DFT results

At the optB86b-vdW level, PbRe₂O₈ (lead perrhenate) (P3̄m1, No. 164) shows a net moment of 0.00 μB per atom. According to r2SCANh, indium oxide (In₁₆O₁₇) (Cm, No. 8) has a net moment of 0.00 μB per atom.